1. wurtzite AlN, B_Al–H_i center, charge 0, spin 1/2, about Cs symmetry, nucleus: Al with 4 N at 1.88 to 1.92 Å and 1 B at 2.46 Å, 2.46 Å from the atom with the most spin, mean of 2 alike: r2SCAN on HSE06 geometries (remark: this charge is never the stable one; the isotropic part lacks core polarization) ²⁷Al isotropic hyperfine coupling constant -10.3 MHz, b(²⁷Al) = (A∥ − A_iso)/2 4.62 MHz
2. θ-Al2O3 [C2/m], vacancy of O next to a vacancy of O, charge -1, spin 1/2, on the O site with 3 Al at a mean 1.83 Å and the O site with 3 Al at a mean 1.79 Å, about C1 symmetry, nucleus: Al with 3 O at 1.80 to 1.91 Å, 2.97 Å from the atom with the most spin: hybrid DFT (HSE06) (remark: the isotropic part lacks core polarization) ²⁷Al isotropic hyperfine coupling constant 166 MHz, b(²⁷Al) = (A∥ − A_iso)/2 10.5 MHz